Q: What does DFT-HSE06 give for CaNb2O4 [Pbcm, No. 57]?
A: The calculated band gap is 2.16 eV.

Task: estimate the Boltzmann transport with scattering in proportion to the density of states (r2SCAN's bands fitted to HSE06's, with spin-orbit coupling) result for CdZnSb4 [P212121, No. 19] (temperature: 600, bands: hse06, doping: 19).
Answer: Seebeck coefficient with 10¹⁹ electrons per cm³ at 600 K, with scattering in proportion to the density of states -216 μV/K and Seebeck coefficient with 10¹⁹ holes per cm³ at 600 K, with scattering in proportion to the density of states 297 μV/K

Q: What does DFT-r2SCAN give for PbBi2ThSi3O12 [P213, No. 198]?
A: The shear modulus is 48 GPa and the Young's modulus is 115 GPa.

Q: What does DFT-r2SCAN give for Mn3Fe4Co8Ga [P4/mmm, No. 123]?
A: The largest atomic moment is 3.24 μB, the magnetisation is 2.07 T, the size of the spin polarisation at Fermi level is 7 % and the lead of parallel spins over the best other order is 68 meV per magnetic atom.

Task: estimate the DFT-r2SCAN result for Mg3GeN [Pm-3m] (remark: the magnetic order is undecided).
Answer: magnetic moment 0.04 μB per atom

Q: What does r2SCAN+rVV10 give for K2LaSbS4 [C2] (no spin)?
A: The volume is 27.5 Å³ per atom.

Q: What does DFT-r2SCAN give for ZnSb2 [C2/c] (remark: without scattering by electrons)?
A: The lattice thermal conductivity along a at 300 K by the Boltzmann equation in r2SCAN is 9.64 W/(m K), the lattice thermal conductivity along b at 300 K by the Boltzmann equation in r2SCAN is 9.17 W/(m K), the lattice thermal conductivity along c at 300 K by the Boltzmann equation in r2SCAN is 8.57 W/(m K), the mean lattice thermal conductivity with one isotope of each element at 300 K by the Boltzmann equation in r2SCAN is 9.24 W/(m K) and the lattice thermal conductivity in its best direction at 300 K by the Boltzmann equation in r2SCAN is 9.66 W/(m K).

Q: What does r2SCAN-L give for Be2PH [P21/m, No. 11] (element: P)?
A: The mean shielding of ³¹P is 800 ppm and the spread of ³¹P's shielding between its sites is 0 ppm.